HfO₈Si₃ [#12]; DFT (PBEsol); mean distance between the hafnium site and the 6 closest atoms 2.032 angstrom